- Ti3Zn3N [Fd-3m], V_{Ti} (q = 0), 28-atom cell: DFT-PBEsol largest shift of a host atom 0.089 Å
- Zn2GeSiN4 [Pc], neutral Si interstitial, 32-atom cell: DFT-PBEsol largest shift of a host atom 1.689 Å
- wurtzite AlN [P63mc], neutral O interstitial, 48-atom cell: DFT-PBEsol largest shift of a host atom 0.542 Å
- In4Se3S [P3m1], Se_{i} (q = 0), 32-atom cell: PBE+D3(BJ) largest shift of a host atom 1.684 Å